We ran PBEsol ΔSCF on HSE06 geometries on a Si atom (bonded to 1 N at 1.78 Å and 3 C at 1.91 to 1.94 Å; bonded to the added N; 1.3 Å into the 4H-SiC from the interface at the C face (000-1) of 4H-SiC) at a C dangling bond (backed by three Si) with N in place of the C (charge 0; 0.9 Å into the 4H-SiC from the interface at the C face (000-1) of 4H-SiC) in a stack of SiO2/4H-SiC structure with polar interfaces (remark: atoms' shifts narrowly missed their lab check; one small model of the interface; the frozen core made Si's shifts 12% too large in test molecules) and found that its EB(Si 2p, with defect) − EB(Si 2p, same atom without defect) is 0.42 eV, its contribution of initial-state effects to the silicon 2p XPS shift compared with the same atom without the defect is 0.38 eV and its final-state contribution to the Si 2p core-level shift relative to the same atom without the defect is 0.04 eV.
We ran PBEsol ΔSCF on HSE06 geometries on a Si atom (bonded to 3 O at 1.61 to 1.63 Å and 1 Si at 2.33 Å; 1.2 Å from the defect's centre; 2.3 Å into the amorphous SiO2 from the interface) at an O vacancy (charge 0; 2.5 Å into the amorphous SiO2 from the interface) in a stack of SiO2 on Si(111) (remark: atoms' shifts narrowly missed their lab check; one small model of the interface; the frozen core made Si's shifts 12% too large in test molecules; includes this model's interface dipole) and found that its ΔEB(Si 2p) referenced to the mean EB inside the Si without the defect is 2.49 eV, its silicon 2p chemical shift excluding final-state screening, referred to the average photoemission line inside the Si without the defect is 0.87 eV and its Si 2p XPS shift, screening part (ref. average peak position inside defect-free silicon) is 1.62 eV.